Computed values

Crystal & Symmetry & Case & Functional & Remark & Overall reaction energy per atom removed [eV] \\
\hline
α-AlF3(01-12) + 1 AlF3 & - & reaction Al* + 3 F* + 3 CH4(g) → Al(CH3)3(g) + 3 HF(g) at the added Al atom (originally bonded to 5 F), 1.92 nm² cell & HSE06-D3(BJ)//r2SCAN+rVV10 & r2SCAN+rVV10 missed its lab check on which materials etch & 8.77 \\
a-Al2O3 with 7.2 F/nm² & - & reaction Al* + 3 F* + 3 C2H6(g) → Al vacancy + Al(C2H5)3(g) + 3 HF(g) at a top Al atom (originally bonded to 2 O and 2 F), 1.11 nm² cell & RPBE//r2SCAN+rVV10 & r2SCAN+rVV10 missed its lab check on which materials etch; one patch of a glass that a learned potential made; the surface is metastable, as it has a lower form & 7.75 \\
F-terminated m-HfO2(-111) (18.3 F nm⁻²) & - & reaction Hf* + 4 F* + Sn(acac)2(g) → Hf vacancy + HfF3(acac)(g) + SnF(acac)(g) at a top Hf atom (originally bonded to already come out onto the surface, 6.3 Å from its site, and has 6 F), in a rebuilt form of the surface, 1.31 nm² cell & r2SCAN+rVV10 & this method missed its lab check on which materials etch; the surface has many rebuilt forms, and lower ones may exist; the surface is metastable, as it has a lower form & 2.32 \\
YF3(010) & - & reaction Y* + 3 F* + C2H6(g) → Y vacancy + YF2(C2H5)(g) + HF(g) at a top Y atom (originally bonded to 8 F), 1.66 nm² cell & RPBE//r2SCAN+rVV10 & r2SCAN+rVV10 missed its lab check on which materials etch & 6.20 \\
F-terminated m-ZrO2(-111) (18.0 F nm⁻²) & - & reaction Zr* + 4 F* + 3 Zn(C2H5)2(g) → Zr vacancy + ZrF(C2H5)3(g) + 3 ZnF(C2H5)(g) at a top Zr atom (originally bonded to already come out onto the surface, 6.4 Å from its site, and has 6 F), in a rebuilt form of the surface, 1.33 nm² cell & ωB97M-V//r2SCAN+rVV10 & r2SCAN+rVV10 missed its lab check on which materials etch; the surface has many rebuilt forms, and lower ones may exist; the surface is metastable, as it has a lower form & 6.27 \\
amorphous AlOF & - & reaction Al* + 3 F* + 2 SiH4(g) → Al vacancy + AlH2F(g) + 2 SiH3F(g) at a top Al atom (originally bonded to 4 F and 2 O), in a rebuilt form of the surface, 1.39 nm² cell & ωB97M-V//r2SCAN+rVV10 & r2SCAN+rVV10 missed its lab check on which materials etch; one site of one small amorphous model & 6.45 \\
LaF3(0001) & - & reaction La* + 3 F* + SiCl4(g) → La vacancy + LaF2Cl(g) + SiFCl3(g) at a top La atom (originally bonded to 9 F), 1.33 nm² cell & rev-vdW-DF2//r2SCAN+rVV10 & r2SCAN+rVV10 missed its lab check on which materials etch & 4.91 \\
ScF3(100) surface at a six-coordinate site & - & reaction Sc* + 3 F* + 3 CH4(g) → Sc vacancy + Sc(CH3)3(g) + 3 HF(g) at a top Sc atom (originally bonded to 6 F), 1.62 nm² cell & r2SCAN+rVV10 & this method missed its lab check on which materials etch; includes a rearrangement of the surface; the vacancy's form may be peculiar to r2SCAN+rVV10 & 12.72 \\
amorphous ZrF4 & - & reaction Zr* + 4 F* + SiCl4(g) → Zr vacancy + ZrF3Cl(g) + SiFCl3(g) at a top Zr atom (originally bonded to 6 F), 1.39 nm² cell & rev-vdW-DF2//r2SCAN+rVV10 & r2SCAN+rVV10 missed its lab check on which materials etch; one site of one small amorphous model & 2.14 \\
β-ZrF4(100) surface & - & reaction Zr* + 4 F* + 2 CH4(g) → Zr vacancy + ZrF2(CH3)2(g) + 2 HF(g) at a top Zr atom (originally bonded to 6 F), 1.54 nm² cell & ωB97M-V//r2SCAN+rVV10 & r2SCAN+rVV10 missed its lab check on which materials etch & 8.25 \\
(10-14)-oriented MgCl2 surface & - & reaction Mg* + 2 Cl* + pyridine(g) → Mg vacancy + MgCl2(py)(g) (py = pyridine) at a top Mg atom (originally bonded to 5 Cl), 1.56 nm² cell & rev-vdW-DF2//r2SCAN+rVV10 & not checked against measurements & 1.66 \\
GaF3(01-12) with an extra GaF3 formula unit & - & reaction Ga* + 3 F* + SiCl4(g) → GaF2Cl(g) + SiFCl3(g) at the added Ga atom (originally bonded to 6 F), 2.01 nm² cell & rev-vdW-DF2//r2SCAN+rVV10 & r2SCAN+rVV10 missed its lab check on which materials etch & 1.28 \\
bulk NiCl2 & R-3m & etch reaction NiCl2(s) + CH3OH(g) → NiCl(OCH3)(g) + HCl(g) & r2SCAN+rVV10 & - & 3.23 \\
δ-ZnCl2(100) & - & reaction Zn* + 2 Cl* + 2 N2H4(g) → Zn vacancy + ZnCl2(N2H4)2(g) at a top Zn atom (originally bonded to 4 Cl), 1.82 nm² cell & r2SCAN+rVV10 & not checked against measurements & 0.42 \\
clean (10-10) facet of wurtzite-structure ZnO & - & reaction Zn* + 2 HCOOH(g) → Zn vacancy holding 2 H + Zn(HCOO)2(g) at a top Zn atom (originally bonded to 3 O), 1.34 nm² cell & ωB97M-V//r2SCAN+rVV10 & r2SCAN+rVV10 missed its lab check on which materials etch & -0.38 \\
amorphous HfF4 & - & reaction Hf* + 4 F* + 2 Al(CH3)3(g) → Hf vacancy + HfF2(CH3)2(g) + 2 AlF(CH3)2(g) at a top Hf atom (originally bonded to 6 F), 1.39 nm² cell & ωB97M-V//r2SCAN+rVV10 & r2SCAN+rVV10 missed its lab check on which materials etch; one site of one small amorphous model & 3.38 \\
fluorinated bixbyite In2O3(111), with 3.4 F per nm² & - & reaction In* + 3 F* + HCOOH(g) → In vacancy + InF2(HCOO)(g) + HF(g) at a top In atom (originally bonded to 3 O and 3 F), 1.78 nm² cell & rev-vdW-DF2//r2SCAN+rVV10 & r2SCAN+rVV10 missed its lab check on which materials etch & 4.98 \\
fluorinated (010)-oriented beta-phase Ga2O3, fluorine areal density 11.6×10¹⁴ cm⁻² & - & reaction Ga* + 3 F* + 2 SiCl4(g) → Ga vacancy + GaFCl2(g) + 2 SiFCl3(g) at a top Ga atom (originally bonded to 3 F and 2 O), 1.37 nm² cell & HSE06-D3(BJ)//r2SCAN+rVV10 & r2SCAN+rVV10 missed its lab check on which materials etch; the surface is metastable, as it has a lower form & 2.56 \\
CoCl2(s) & R-3m & etch reaction CoCl2(s) + PEt3(g) → CoCl2(PEt3)(g) & r2SCAN+rVV10 & another spin state is close in energy & 0.63 \\